Simulation summary

Mg2Rh2Al (P4/mbm) / rMS-RPBEl / density of states within about 0.2 eV of the Fermi level 0.262 states/eV per atom